Computed values

Compound; Space group; Case; Theory; Calculated direct band gap [eV]; E_strain [meV per atom]; Stress in shear [GPa]
BeZnGe2As4; No. 82; shear strain of +6.75% between the [100] and [001] directions; HSE; 1.177; 19.06; 4.269